Calculated properties

formula  case  functional  remark  net number of W atoms deposited per unit area per cycle at 100 °C [atoms/nm²]  net number of W atoms deposited per unit area per cycle at 200 °C [atoms/nm²]  net number of W atoms deposited per unit area per cycle at 300 °C [atoms/nm²]
W(110) substrate under thermal ALD cycles of tungstenocene dihydride followed by H2O  doses: 10 Pa for 2 s then 100 Pa for 10 s, with 5 s purges  a mean-field microkinetic model on rev-vdW-DF2 (worse than guessing on published processes)  this model missed its lab check; the precursor already loosens a ligand as it lands; the model has no sink for the precursor's carbon, so any that stays limits growth; saturation is unsure, as dense layers rebuild the surface; no growth of W, with solid C favoured; that may be false, as this functional puts deposition too far uphill  0.00  0.00  0.00